At the ωB97M-V//ωB97X-D3(BJ) level, loss of H⁺ from gas-phase InH₂Cl⁺ leaving neutral InHCl (remark: not checked against measurements) shows an energy of dissociation at 0 K of 6.18 eV. According to RPBE, the Σ5 (430)/(100)[001] asymmetric tilt grain boundary in fcc Ag (remark: not checked against measurements; the cut leaves faces that lie above the crystal's plain ones) has a W_sep of 0.96 J m-2. According to DD-r2SCAN, Ca on Ga's site in wurtzite GaN (P63mc) (net spin 1 μB at charge 0 and 0 μB at charge -1) has a generalized coordinate change ΔQ, charge states 0/-1 of 1.96 amu^½ Å and a ΔR_max between charge states 0 and -1 of 0.14 angstrom. According to B3LYP-D4/C-PCM, the first intermediate in the aqueous cleavage of the Si-O bond of SiF3-OGe(OH)3 (a cluster model of SiGe's oxide) by water (3 further explicit waters, in pure water, associative path; at this point: adduct) has a d(Si–O) for the bond to the leaving group of 1.631 angstrom. According to ωB97M-V/SMD//B3LYP-D4, the second transition state in the aqueous cleavage of the Si-Si bond of Si(OH)3-SiH3 (a cluster model of silicon) by water (helped by H3PO4) (3 further explicit waters, etchant at 1 mol/L, associative path; at this point: Si-Si breaks and 3 H transfers) has a Wiberg bond index of the Si–Si bond to the leaving group of 0.25, a q_IAO(central Si) of 1.86 e and an IAO partial charge of the leaving silicon atom of -0.25 e. At the PBE0-D3(BJ) on r2SCAN+rVV10 geometries level, one HCl molecule in hydrogenated amorphous silicon carbonitride (SiCN:H) with 39% H (modelled as Si36N22C28H54) (remark: not checked against measurements; the glass is a bond-switching model; for the intact gas, which may also react with the glass; in some cells what the saddle joins is unconfirmed, or the top is approximate, as no saddle converged, or the gas reacts beyond the saddle, or one of the path's saddles is unconfirmed, so the barrier may be too low) shows an energy barrier for permeation from the gas phase to the highest saddle point on the most favourable path through the glass, median across 5 simulation cells of 0.60 eV and a median of ETS − E_min for diffusion over 5 cells (TS: highest point of the easiest path through the glass, min: lowest-energy site) of 0.99 eV. At the DD-RSH-CAM level, Ge on Se's site in 2H-WSe2 (P63/mmc) shows a most positive stable charge of 0.00 e and a lower limit of the stable charge states of -2 e. According to r²SCAN, a Zn atom (bonded to 3 O; to 4 O without the defect; 1.87 Å from the defect) at an O vacancy (charge 0; the missing O was bonded to 1 In, 1 Ga and 2 Zn; nearest metals Ga at 1.7 Å, Zn at 1.7 Å, Zn at 1.9 Å, In at 2.8 Å and Ga at 3.5 Å) in amorphous In-Ga-Zn oxide (In:Ga:Zn = 1:3:6) (remark: not checked against measurements; a learned potential made the glass; with the core hole its sign may differ) has an initial-state ΔBE(Zn 1s) vs. the Zn mean in the defect-free film of 0.42 eV and a change in the atom's initial-state Zn 1s binding energy on introducing the defect of 0.80 eV. According to r2SCAN+rVV10, Co 3-atom cluster on α-cristobalite SiO₂(101) with 4.9 F per square nanometre (unreacted with the surface) (remark: this method missed its lab check; rests on an intact structure that is metastable against reacting with the surface; the flat form isn't level) has an energy of the heaped or upright form less the flat-lying form of 0.04 eV. According to HSE06 on r2SCAN geometries, an O atom (bonded to 1 Ga and 3 Zn; 3.43 Å from the defect) at an O vacancy holding two H (charge +2; as one H on metal and a hydroxyl; the missing O was bonded to 1 In, 1 Ga and 1 Zn; nearest metals Zn at 1.9 Å, In at 2.1 Å, Ga at 2.7 Å, Zn at 3.4 Å and Zn at 3.4 Å) in amorphous InGaZnO4 of low density (5.53 g/cm³) (remark: such values missed their lab check; a learned potential made the glass) has an electric quadrupole coupling constant C_Q of the O-17 nucleus of 2.16 MHz. According to PBE0-D3(BJ)/SMD//B3LYP-D4, Si-Si bond cleavage by aqueous HF in the SiH₂(OH)-Si(SiH₃)₂GeH₃ cluster model of SiGe (3 additional explicit H₂O, etchant at 1 mol L⁻¹, alternative pathway (associative) rather than the lowest found) (remark: this method missed its lab check) has a ΔG‡(25 °C, largest rise from reactants or any earlier minimum) of 67.6 kJ mol⁻¹. According to ωB97M-V//ωB97X-D3(BJ), gaseous Rh(EtCp)(cod) (name: (1,5-cyclooctadiene)(ethylcyclopentadienyl)rhodium) has a weight of C-centered 2p orbitals in the vertical-ionization hole orbital of 70 %, a weight of Rh-centered 4d orbitals in the vertical-ionization hole orbital of 22 %, a weight of H-centered 1s orbitals in the vertical-ionization hole orbital of 4 % and an rms radius of the hole orbital for vertical ionization of 2.2 angstrom.